pristine (111) facet of Rh, ordered monolayer of the phosphonic acid C10H6F17O3P (R-PO(OH)2 → RPO3* + H2, R = 1H,1H,2H,2H-perfluorodecyl), 3.22 molecules/nm², 2 per cell by rev-vdW-DF2 (remark: this kind of calculation missed its lab check; such tilts were far too large) => mean tilt angle θ of the tails relative to the surface normal 34 °
t-ZrO$_{2}$ (space group P42/nmc) with 3.12% Mg on cation sites, 1.56% compensating V_O and 1.56% uncompensated V_O, each per O site, zero external stress, random alloy modelled by one Zr$_{31}$MgO$_{62}$ SQS by r2SCAN+rVV10 => effective coordination of Mg atoms 5.2, average length of bonds to Mg 2.103 Å, effective coordination of Zr atoms 6.6, average length of bonds to Zr 2.153 Å, effective coordination of O atoms 3.4, average length of bonds to O 2.152 Å
S_Si substitutional defect at the (114) symmetric [1$\bar{1}$0]-tilt grain boundary in C11b MoSi$_{2}$, segregation site: most compressed Si, boundary area per solute atom = 0.81 nm² by r2SCAN meta-GGA (remark: not checked against measurements) => energy change on moving the solute from a substitutional site in bulk MoSi$_{2}$ to the segregation site -0.14 eV
the aqueous cleavage of the Si-Ge bond of Si(OH)3-Ge(GeH3)3 (a cluster model of SiGe) by OH⁻, 3 further explicit waters, etchant at 1 mol/L, associative path by ωB97M-V/SMD//B3LYP-D4 (remark: this method missed its lab check) => free energy of the pre-reaction complex with respect to the isolated reactants at 25 °C -17.7 kJ/mol, Gibbs energy of activation Δ‡G for TS1 measured from the isolated reactants (formation of the Si-O bond, 25 °C) 34.7 kJ/mol, ΔG(INT1, adduct) at 25 °C relative to separated reactants -4.2 kJ/mol, ΔG of the second intermediate vs. separated reactants (bond broken, new group bound to the center, 25 °C) -66.8 kJ/mol, G(TS3, H transfer) − G(isolated reactants) at 25 °C -38.8 kJ/mol, G$_{rel}$ of the product complex (25 °C, reference: infinitely separated reactants) -102.6 kJ/mol